DFT results

orthorhombic MgCd₂ZnTe₄ (space group No. 38) / SG4 / electron band mass: 0.09 m_e
MnRh (space group Pm-3m), +2.4% biaxial strain in the (110) plane / HSE06 / mean density of states in a window of roughly ±0.2 eV centred on EF: 0.415 states/eV per atom / spin polarization near EF: -7.35 % / largest local spin magnetic moment μ_spin: 4.332 μB / E(ε) − E(0): 14.05 meV/atom / avg. in-plane stress (+ = tension): 5.965 GPa [expt.: unstrained MnRh (tetragonal CuAu (L1_0) type, P4/mmm): ordered moment 2.3 μB (for Mn, 77 K, neutron diffraction)]
rhombohedral Ag₂MgHgF₆ (space group No. 148) / PET-MAD-S 1.6 (machine-learned potential) / ΔEf: -2.08 eV atom⁻¹
monoclinic ZnCu₂SnTe₃Se (space group No. 8) / SevenNet-0 (machine-learned potential) (remark: without LO-TO splitting) / maximum zone-center phonon frequency (no LO-TO splitting): 176 cm^-1
In8P3As4Sb (space group Pm) / HSE06 / electron band mass: 0.04 m_e
tetragonal ordered W₀.₃₇₅Mo₀.₆₂₅ (space group No. 99), on the lattice of Ta3Mo5 / r2SCAN / nearest-neighbor distance averaged over all atoms: 2.772 Å / mean radius of the first coordination shell around the tungsten site: 2.918 Å
monoclinic Sc₂AlGaN₄ (space group No. 12), +2.4% biaxial strain in the (001) plane / BLYP / E(ε) − E(0): 8.268 meV/atom / avg. in-plane stress (+ = tension): 4.690 GPa
alarsite (aluminium arsenate), -0.75% biaxial strain in the (0001) plane / TASK / computed min. direct gap: 6.650 eV